First-principles data

Calculations on A-site-ordered perovskite CaCu3Mn4O12 with r2SCAN+U yield a mean Ca on-site force constant of 119 N/m, a mean Cu on-site force constant of 231 N/m, a mean Mn on-site force constant of 384 N/m and a mean O on-site force constant of 221 N/m. Calculations on CB electrons in MgBeTe2 [P-4m2] with r2SCAN + spin-orbit coupling yield a maximum S²σ/τ at 600 K for abs(S) ≥ 100 μV/K of 32 ×10¹⁰ W/(m K² s).